DFT results

With DFT-r2SCAN, we obtain for InGaZnO4 (R3m) with Hf on 25% of the In sites (3.1×10²¹ cm⁻³) (crystal with Ga and Zn in separate layers, periodic array of neutral dopants, at the undoped r2SCAN lattice, site symmetry 3m) (remark: not checked against measurements) a mean nearest-neighbour distance of hafnium of 2.099 Å, a shift of Hf away from its nominal lattice site of 0.03 Å and a mean nearest-neighbour distance at the substitution site in the pristine host of 2.188 Å.